Computed values

Within GGA-PBE, PbPd2O4 (I41/a) is found to have a ρ of 8.91 g/cc, a ΔE vs. competing phases of -60 meV per atom, a cohesive energy Ec of 3.94 eV atom⁻¹ and a density of states at the Fermi level of 0.53 per eV per atom.